Relaxed structures from a DFT study of an α-In2Se3-type monolayer of GaInSSe2 (Se-Ga-S-In-Se from the bottom)

They can include metastable forms, forms that only their symmetry keeps from distorting, and reference structures, such as a clean host or a free molecule. Many lattices were held, and may come from another functional.

A free-standing sheet (1 Ga, 1 In, 1 S and 2 Se atoms), relaxed in r2SCAN+rVV10:
5
Lattice="3.3567 -1.938 0 3.3567 1.938 0 0 0 21" pbc="T T F"
Se 5.371 0 7.598
Ga 0.895 0 8.755
S 3.133 0 10.412
In 5.371 0 12.182
Se 0.895 0 13.553

A free-standing sheet (1 Ga, 1 In, 1 S and 2 Se atoms), relaxed in r2SCAN+rVV10:
5
Lattice="3.3567 -1.938 0 3.3567 1.938 0 0 0 21" pbc="T T F"
Se 4.923 0.775 7.466
Ga 3.804 -1.163 8.657
S 2.685 0.775 10.141
In 2.685 0.775 12.532
Se 4.923 0.775 13.859

A free-standing sheet (1 Ga, 1 In, 1 S and 2 Se atoms), relaxed in r2SCAN+rVV10:
5
Lattice="3.3567 -1.938 0 3.3567 1.938 0 0 0 21" pbc="T T F"
Se 4.897 0.729 7.309
Ga 3.774 -1.215 8.5
S 2.686 0.775 9.986
In 2.714 0.826 12.376
Se 4.951 0.824 13.703

A free-standing sheet (1 Ga, 1 In, 1 S and 2 Se atoms), relaxed in r2SCAN+rVV10:
5
Lattice="3.3567 -1.938 0 3.3567 1.938 0 0 0 21" pbc="T T F"
Se 0 0 7.392
Ga 2.238 0 8.474
S 2.238 0 10.67
In 4.476 0 12.294
Se 0 0 13.67

A free-standing sheet (1 Ga, 1 In, 1 S and 2 Se atoms), relaxed in r2SCAN+rVV10 with the lattice free:
5
Lattice="3.2674 -1.8864 0 3.2674 1.8864 0 0 0 21" pbc="T T F"
Se 5.228 0 7.542
Ga 0.871 0 8.743
S 3.05 0 10.403
In 5.228 0 12.195
Se 0.871 0 13.617

A free-standing sheet (1 Ga, 1 In, 1 S and 2 Se atoms), relaxed in r2SCAN+rVV10 with the lattice free:
5
Lattice="3.3569 -1.9383 0 3.3569 1.9383 0 0 0 21" pbc="T T F"
Se -0.001 0 7.392
Ga 2.237 0 8.474
S 2.239 0 10.67
In 4.476 0 12.294
Se 0 0 13.67

A free-standing sheet (1 Ga, 1 In, 1 S and 2 Se atoms), relaxed in r2SCAN+rVV10 with the lattice free:
5
Lattice="3.3581 -1.9388 0 3.3581 1.9388 0 0 0 21" pbc="T T F"
Se 2.686 0 7.362
Ga 4.925 0 8.443
S 4.925 0 10.639
In 2.686 0 12.264
Se 0.448 0 13.638

A free-standing sheet (1 Ga, 1 In, 1 S and 2 Se atoms), relaxed in r2SCAN+rVV10 with the lattice free:
5
Lattice="3.3212 -1.9175 0 3.3212 1.9175 0 0 0 21" pbc="T T F"
Se 4.871 0.767 7.446
Ga 3.764 -1.151 8.652
S 2.657 0.767 10.142
In 2.657 0.767 12.532
Se 4.871 0.767 13.882

A free-standing sheet (1 Ga, 1 In, 1 S and 2 Se atoms), relaxed in r2SCAN+rVV10 while held at one point of the path of reversal:
5
Lattice="3.3567 -1.938 0 3.3567 1.938 0 0 0 21" pbc="T T F"
Se 5.371 0 7.598
Ga 0.895 0 8.749
S 3.133 0 10.423
In 5.371 0 12.178
Se 0.895 0 13.552

A free-standing sheet (1 Ga, 1 In, 1 S and 2 Se atoms), relaxed in r2SCAN+rVV10 while held at one point of the path of reversal:
5
Lattice="3.3567 -1.938 0 3.3567 1.938 0 0 0 21" pbc="T T F"
Se 5.732 0.363 7.356
Ga 1.246 0.389 8.471
S 2.42 0.074 10.364
In 5.384 -0.377 12.295
Se 0.883 -0.448 13.658

A free-standing sheet (1 Ga, 1 In, 1 S and 2 Se atoms), relaxed in r2SCAN:
5
Lattice="3.373 -1.9474 0 3.373 1.9474 0 0 0 21" pbc="T T F"
Se 5.397 0 7.599
Ga 0.899 0 8.75
S 3.148 0 10.413
In 5.397 0 12.189
Se 0.899 0 13.55

A free-standing sheet (1 Ga, 1 In, 1 S and 2 Se atoms), relaxed in r2SCAN:
5
Lattice="3.373 -1.9474 0 3.373 1.9474 0 0 0 21" pbc="T T F"
Se 4.947 0.779 7.468
Ga 3.823 -1.168 8.652
S 2.698 0.779 10.142
In 2.698 0.779 12.536
Se 4.947 0.779 13.853

A free-standing sheet (1 Ga, 1 In, 1 S and 2 Se atoms), relaxed in r2SCAN:
5
Lattice="3.373 -1.9474 0 3.373 1.9474 0 0 0 21" pbc="T T F"
Se 4.917 0.73 7.313
Ga 3.788 -1.224 8.497
S 2.7 0.781 9.988
In 2.73 0.831 12.382
Se 4.979 0.83 13.699

A free-standing sheet (1 Ga, 1 In, 1 S and 2 Se atoms), relaxed in r2SCAN:
5
Lattice="3.373 -1.9474 0 3.373 1.9474 0 0 0 21" pbc="T T F"
Se 0 0 7.396
Ga 2.248 0 8.472
S 2.249 0 10.671
In 4.498 0 12.297
Se 0 0 13.664

A free-standing sheet (1 Ga, 1 In, 1 S and 2 Se atoms), relaxed in r2SCAN:
5
Lattice="3.373 -1.9474 0 3.373 1.9474 0 0 0 21" pbc="T T F"
Se 2.698 0 7.365
Ga 4.947 0 8.441
S 4.947 0 10.641
In 2.698 0 12.268
Se 0.45 0 13.635

A free-standing sheet (1 Ga, 1 In, 1 S and 2 Se atoms), relaxed in r2SCAN with the lattice free:
5
Lattice="3.2815 -1.8946 0 3.2815 1.8946 0 0 0 21" pbc="T T F"
Se 5.25 0 7.543
Ga 0.875 0 8.737
S 3.063 0 10.404
In 5.25 0 12.2
Se 0.875 0 13.615

A free-standing sheet (1 Ga, 1 In, 1 S and 2 Se atoms), relaxed in r2SCAN with the lattice free:
5
Lattice="3.373 -1.9476 0 3.373 1.9476 0 0 0 21" pbc="T T F"
Se 0.001 0 7.396
Ga 2.25 0 8.472
S 2.248 0 10.671
In 4.497 0 12.297
Se 0 0 13.664

A free-standing sheet (1 Ga, 1 In, 1 S and 2 Se atoms), relaxed in r2SCAN with the lattice free:
5
Lattice="3.3742 -1.9481 0 3.3742 1.9481 0 0 0 21" pbc="T T F"
Se 2.699 0 7.366
Ga 4.949 0 8.441
S 4.949 0 10.641
In 2.699 0 12.268
Se 0.45 0 13.634

A free-standing sheet (1 Ga, 1 In, 1 S and 2 Se atoms), relaxed in r2SCAN with the lattice free:
5
Lattice="3.3389 -1.9277 0 3.3389 1.9277 0 0 0 21" pbc="T T F"
Se 4.897 0.771 7.449
Ga 3.784 -1.157 8.648
S 2.671 0.771 10.143
In 2.671 0.771 12.535
Se 4.897 0.771 13.875

A free-standing sheet (1 Ga, 1 In, 1 S and 2 Se atoms), relaxed in r2SCAN while held at one point of the path of reversal:
5
Lattice="3.373 -1.9474 0 3.373 1.9474 0 0 0 21" pbc="T T F"
Se 5.397 0 7.598
Ga 0.899 0 8.743
S 3.148 0 10.425
In 5.397 0 12.184
Se 0.899 0 13.55

A free-standing sheet (1 Ga, 1 In, 1 S and 2 Se atoms), relaxed in r2SCAN while held at one point of the path of reversal:
5
Lattice="3.373 -1.9474 0 3.373 1.9474 0 0 0 21" pbc="T T F"
Se 5.836 0.463 7.321
Ga 1.323 0.493 8.426
S 2.382 0.1 10.356
In 5.355 -0.492 12.347
Se 4.218 1.384 13.692

A free-standing sheet (1 Ga, 1 In, 1 S and 2 Se atoms), relaxed in PBEsol:
5
Lattice="3.3522 -1.9354 0 3.3522 1.9354 0 0 0 21" pbc="T T F"
Se 5.364 0 7.611
Ga 0.894 0 8.775
S 3.129 0 10.408
In 5.364 0 12.165
Se 0.894 0 13.541

A free-standing sheet (1 Ga, 1 In, 1 S and 2 Se atoms), relaxed in PBEsol:
5
Lattice="3.3522 -1.9354 0 3.3522 1.9354 0 0 0 21" pbc="T T F"
Se 4.917 0.775 7.316
Ga 3.8 -1.161 8.516
S 2.681 0.775 9.968
In 2.682 0.773 12.362
Se 4.916 0.774 13.696

A free-standing sheet (1 Ga, 1 In, 1 S and 2 Se atoms), relaxed in PBEsol:
5
Lattice="3.3522 -1.9354 0 3.3522 1.9354 0 0 0 21" pbc="T T F"
Se 0 0 7.387
Ga 2.235 0 8.483
S 2.235 0 10.683
In 4.47 0 12.283
Se 0 0 13.664

A free-standing sheet (1 Ga, 1 In, 1 S and 2 Se atoms), relaxed in PBEsol:
5
Lattice="3.3522 -1.9354 0 3.3522 1.9354 0 0 0 21" pbc="T T F"
Se 2.682 0 7.362
Ga 4.917 0 8.456
S 4.917 0 10.658
In 2.682 0 12.258
Se 0.447 0 13.638

A free-standing sheet (1 Ga, 1 In, 1 S and 2 Se atoms), relaxed in PBEsol with the lattice free:
5
Lattice="3.2378 -1.8693 0 3.2378 1.8693 0 0 0 21" pbc="T T F"
Se 5.18 0 7.534
Ga 0.863 0 8.75
S 3.022 0 10.421
In 5.18 0 12.146
Se 0.863 0 13.649

A free-standing sheet (1 Ga, 1 In, 1 S and 2 Se atoms), relaxed in PBEsol with the lattice free:
5
Lattice="3.3522 -1.9354 0 3.3522 1.9354 0 0 0 21" pbc="T T F"
Se 0 0 7.387
Ga 2.234 0 8.483
S 2.236 0 10.684
In 4.47 0 12.283
Se 0 0 13.663

A free-standing sheet (1 Ga, 1 In, 1 S and 2 Se atoms), relaxed in PBEsol with the lattice free:
5
Lattice="3.3541 -1.9365 0 3.3541 1.9365 0 0 0 21" pbc="T T F"
Se 2.683 0 7.363
Ga 4.919 0 8.457
S 4.919 0 10.659
In 2.683 0 12.257
Se 0.447 0 13.636

A free-standing sheet (1 Ga, 1 In, 1 S and 2 Se atoms), relaxed in PBEsol with the lattice free:
5
Lattice="3.3148 -1.9138 0 3.3148 1.9138 0 0 0 21" pbc="T T F"
Se 4.862 0.766 7.448
Ga 3.757 -1.148 8.664
S 2.652 0.766 10.124
In 2.652 0.766 12.517
Se 4.862 0.766 13.875

A free-standing sheet (1 Ga, 1 In, 1 S and 2 Se atoms), relaxed in PBEsol while held at one point of the path of reversal:
5
Lattice="3.3522 -1.9354 0 3.3522 1.9354 0 0 0 21" pbc="T T F"
Se 5.364 0 7.609
Ga 0.894 0 8.765
S 3.129 0 10.429
In 5.364 0 12.157
Se 0.894 0 13.539

A free-standing sheet (1 Ga, 1 In, 1 S and 2 Se atoms), relaxed in PBEsol while held at one point of the path of reversal:
5
Lattice="3.3522 -1.9354 0 3.3522 1.9354 0 0 0 21" pbc="T T F"
Se 5.657 0.277 7.4
Ga 1.174 0.3 8.529
S 2.479 0.045 10.366
In 5.421 -0.279 12.239
Se 0.913 -0.342 13.613

A free-standing sheet (1 Ga, 1 In, 1 S and 2 Se atoms), relaxed in LDA:
5
Lattice="3.3206 -1.9171 0 3.3206 1.9171 0 0 0 21" pbc="T T F"
Se 5.313 0 7.632
Ga 0.885 0 8.789
S 3.099 0 10.409
In 5.313 0 12.149
Se 0.885 0 13.522

A free-standing sheet (1 Ga, 1 In, 1 S and 2 Se atoms), relaxed in LDA:
5
Lattice="3.3206 -1.9171 0 3.3206 1.9171 0 0 0 21" pbc="T T F"
Se 4.87 0.768 7.336
Ga 3.763 -1.15 8.53
S 2.656 0.767 9.969
In 2.657 0.766 12.348
Se 4.87 0.766 13.676

A free-standing sheet (1 Ga, 1 In, 1 S and 2 Se atoms), relaxed in LDA:
5
Lattice="3.3206 -1.9171 0 3.3206 1.9171 0 0 0 21" pbc="T T F"
Se 0 0 7.409
Ga 2.214 0 8.495
S 2.214 0 10.682
In 4.427 0 12.269
Se 0 0 13.645

A free-standing sheet (1 Ga, 1 In, 1 S and 2 Se atoms), relaxed in LDA:
5
Lattice="3.3206 -1.9171 0 3.3206 1.9171 0 0 0 21" pbc="T T F"
Se 2.656 0 7.382
Ga 4.87 0 8.467
S 4.87 0 10.655
In 2.656 0 12.242
Se 0.443 0 13.618

A free-standing sheet (1 Ga, 1 In, 1 S and 2 Se atoms), relaxed in LDA with the lattice free:
5
Lattice="3.2066 -1.8513 0 3.2066 1.8513 0 0 0 21" pbc="T T F"
Se 5.131 0 7.553
Ga 0.855 0 8.763
S 2.993 0 10.423
In 5.131 0 12.127
Se 0.855 0 13.634

A free-standing sheet (1 Ga, 1 In, 1 S and 2 Se atoms), relaxed in LDA with the lattice free:
5
Lattice="3.3206 -1.9173 0 3.3206 1.9173 0 0 0 21" pbc="T T F"
Se 0 0 7.409
Ga 2.214 0 8.495
S 2.214 0 10.682
In 4.427 0 12.268
Se 0 0 13.645

A free-standing sheet (1 Ga, 1 In, 1 S and 2 Se atoms), relaxed in LDA with the lattice free:
5
Lattice="3.3225 -1.9183 0 3.3225 1.9183 0 0 0 21" pbc="T T F"
Se 2.658 0 7.384
Ga 4.873 0 8.467
S 4.873 0 10.655
In 2.658 0 12.241
Se 0.443 0 13.616

A free-standing sheet (1 Ga, 1 In, 1 S and 2 Se atoms), relaxed in LDA with the lattice free:
5
Lattice="3.2822 -1.895 0 3.2822 1.895 0 0 0 21" pbc="T T F"
Se 4.814 0.758 7.468
Ga 3.72 -1.137 8.679
S 2.626 0.758 10.126
In 2.626 0.758 12.504
Se 4.814 0.758 13.858

A free-standing sheet (1 Ga, 1 In, 1 S and 2 Se atoms), relaxed in LDA while held at one point of the path of reversal:
5
Lattice="3.3206 -1.9171 0 3.3206 1.9171 0 0 0 21" pbc="T T F"
Se 5.313 0 7.631
Ga 0.885 0 8.782
S 3.099 0 10.424
In 5.313 0 12.138
Se 0.885 0 13.525

A free-standing sheet (1 Ga, 1 In, 1 S and 2 Se atoms), relaxed in LDA while held at one point of the path of reversal:
5
Lattice="3.3206 -1.9171 0 3.3206 1.9171 0 0 0 21" pbc="T T F"
Se 5.56 0.221 7.443
Ga 1.124 0.24 8.567
S 2.492 0.034 10.363
In 5.396 -0.219 12.199
Se 0.925 -0.274 13.57

A free-standing sheet (1 Ga, 1 In, 1 S and 2 Se atoms), loosely relaxed in r2SCAN+rVV10:
5
Lattice="3.3567 -1.938 0 3.3567 1.938 0 0 0 21" pbc="T T F"
Se 2.638 -0.006 7.362
Ga 4.876 -0.006 8.443
S 4.875 -0.001 10.64
In 2.637 0.003 12.267
Se 0.4 0.003 13.641
